Simulation summary

Calculations on Sr2Rh2GeSi [P4mm, tetragonal] with vdW-DF3-opt2 yield a N(E) within ~0.4 eV of EF of 0.535 states/eV per atom. Calculations on Nb replacing In (Nb_In) in Ni3Sn-type Ti3In (1/6 substitution) with OFR2 yield a N(E) within ~0.4 eV of EF of 1.187 states/eV per atom.